DFT results

## MoSi2-type Ti2Pd (I4/mmm), -3% biaxial strain in the (100) plane
HSE06 hybrid DFT results
calculated band gap: 0.0 eV

## Sc2InN3 (P-3m1), -1.2% equibiaxial strain in (0001)
evGW@r2SCAN results
calculated band gap: 2.4 eV

## WSTe (P-3m1), +0.8% equibiaxial strain in (0001)
HSE06+D3(BJ) results
calculated band gap: 0.8 eV

## SrAlPt2Ga4 (Amm2), at the lattice parameters of SrMgPt2Ga4
HSE06 hybrid DFT results
calculated band gap: 0.0 eV